Simulation summary

C2CuN2S2 (C2/m, monoclinic) | rVV10 (remark: without LO-TO splitting) | highest Γ-point phonon frequency 2078 1/cm
Br2Cs3N6Rb (P4, tetragonal) | r²SCAN (remark: without LO-TO splitting) | highest Γ-point phonon frequency 2103 1/cm